Simulation summary

| Compound | Space group | System | Functional | Result |
|---|---|---|---|---|
| TlAuS2 | P42/m | - | HSE06+D3 | magnetic moment 0.0 Bohr magnetons per atom |
| BaTi2As2O | P4/mmm, tetragonal | - | DFT (r2SCAN) | K_0 80 GPa |
| Ca4CuB3N6 | Im-3m, cubic | - | r2SCAN+rVV10 | magnetic moment 0.0 Bohr magnetons per atom |
| half-Heusler TiIrSb | - | interstitial H | r2SCAN, against HSE06's band edges | donor ionisation energy (E_C − E_D) 0.54 eV; acceptor ionisation energy (E_A − E_V) 1.15 eV; deepest defect level measured from the nearest band edge 0.54 eV; formation energy of interstitial H⁺ with the Fermi level at the valence band maximum 0.87 eV |
| BaZr2Si2O | Pmmn, orthorhombic | - | DFT (r2SCAN) | atomic volume 19 Å³/atom |
| LaB6 | Pm-3m, cubic | - | DFT (r2SCAN) | magnetic moment 0.0 Bohr magnetons per atom |
| K2Bi(BO3)(CO3) | R-3m, rhombohedral | - | r2SCAN+rVV10 | effective mass of electrons 0.60 mₑ |
| LaBiGa2O6 | Cmc21, orthorhombic | - | DFT (r2SCAN) | magnetic moment 0.0 Bohr magnetons per atom |